Simulation summary

With DFT (PBEsol), we obtain for Co₂Ni₂Cu (R3̄m, No. 166) (under biaxial strain of +3% in the (0001) plane, other dimensions fixed) a near-Fermi-level density of states (DOS, window half-width ≈ 0.2 eV) of 1.188 states/eV per atom, a spin polarisation near the Fermi level of -71.77 %, a maximum site-projected spin moment of 1.701 μB, an elastic strain energy of 29.35 meV per atom and a ⟨σ_∥⟩ (tension positive) of 13.57 GPa.
With DFT-LDA, we obtain for Pt3TeSSe4 (Cm) (at 2 GPa) a near-Fermi-level density of states (DOS, window half-width ≈ 0.2 eV) of 0.248 states/eV per atom.
Calculations on CoCuMo2 (P4/mmm) (on the lattice of CoCuAl2) with DFT (PBEsol) yield a near-Fermi-level density of states (DOS, window half-width ≈ 0.2 eV) of 1.383 states/eV per atom, an average v_F of 2.655 10⁵ m/s, a spin polarisation near the Fermi level of -16.97 %, a Drude plasma frequency for light polarized along c of 4.817 eV, a ⟨ρλ⟩ (orientational average) of 5.457 10⁻¹⁶ Ω m² and a basal-plane ρλ of 4.614 10⁻¹⁶ Ω m².
With DFT-LDA, we obtain for C15 ZrV2 (Fd-3m) (+2.4% biaxial strain in the (001) plane) a near-Fermi-level density of states (DOS, window half-width ≈ 0.2 eV) of 1.766 states/eV per atom, an elastic strain energy of 6.936 meV per atom and a ⟨σ_∥⟩ (tension positive) of 2.764 GPa.
With DFT (PBEsol), we obtain for HfTiN₂ (R3m, No. 160) a near-Fermi-level density of states (DOS, window half-width ≈ 0.2 eV) of 0.381 states/eV per atom, an average v_F of 4.786 10⁵ m/s, a direction-averaged ω_p of 4.508 eV, a Drude ħω_p (ab-plane component) of 4.526 eV, a Drude plasma frequency for light polarized along c of 4.471 eV and a ⟨ρλ⟩ (orientational average) of 12.84 10⁻¹⁶ Ω m².
With WC, we obtain for Al₃Cu₂ (P3̄m1, No. 164) a near-Fermi-level density of states (DOS, window half-width ≈ 0.2 eV) of 0.260 states/eV per atom.
With DFT (PBEsol), we obtain for TiTaCSi (R3m, No. 160) (under an applied pressure of 6 GPa) a near-Fermi-level density of states (DOS, window half-width ≈ 0.2 eV) of 0.560 states/eV per atom and an average v_F of 4.520 10⁵ m/s.
With r2SCAN meta-GGA, we obtain for RuPt (P6̄m2, No. 187) (under an applied pressure of 6 GPa) a near-Fermi-level density of states (DOS, window half-width ≈ 0.2 eV) of 1.302 states/eV per atom and an average v_F of 3.747 10⁵ m/s.
With DFT-LDA, we obtain for ZrTiS₃Se (P3m1, No. 156) (uniaxial [112̄0] strain of +1%) a near-Fermi-level density of states (DOS, window half-width ≈ 0.2 eV) of 0.199 states/eV per atom.
Calculations on Ni₂SnBi (P6̄m2, No. 187) (at the lattice parameters of Cu₂SnBi) with revPBE yield a near-Fermi-level density of states (DOS, window half-width ≈ 0.2 eV) of 0.614 states/eV per atom.
With DFT (PBE), we obtain for RuNi₃Ge₂Si₂ (Pm, No. 6) a near-Fermi-level density of states (DOS, window half-width ≈ 0.2 eV) of 0.276 states/eV per atom.
Calculations on NbMoN₂ (P6̄m2, No. 187) (under an applied pressure of 7.5 GPa) with r2SCAN meta-GGA yield a near-Fermi-level density of states (DOS, window half-width ≈ 0.2 eV) of 0.371 states/eV per atom.